MgIn2Se4 [R-3m], sheet, 2 layers by HSEsol -> ionization energy 5.97 eV